We ran rVV10 on triclinic Au₂P₂TeSe₃ (space group P1, no. 1) and found that its volume is 25.6 Å³/atom.

When trigonal ZrTaSnSe₆ (space group P3m1, no. 156) is calculated with r2SCAN+D3(BJ), the lowest optical phonon at the zone centre (negative if imaginary) is 19.68 cm⁻¹.